Simulation summary

* CoNi2Si6 in Immm, #71, (100)-oriented surface, 5.7 Å thick: GGA-PBE work function 4.88 eV
* ordered Cs0.5Rb0.5 in P2_1/m, #11, (010)-oriented surface, 21.0 Å thick: GGA-PBEsol work function 2.20 eV